| Formula | Case | Method | Remark | Transition level above valence band of monoclinic HfO2 (-1/-2) [eV] |
|---|---|---|---|---|
| complex of one oxygen vacancy and 2 fluorine atoms near the m-HfO2(001)/a-SiO2 interface | 1.5 Å from interface 1, on the monoclinic HfO2 side | DFT-HSE06 | one site in one model; one charge is only metastable; this method missed its lab check | 6.03 |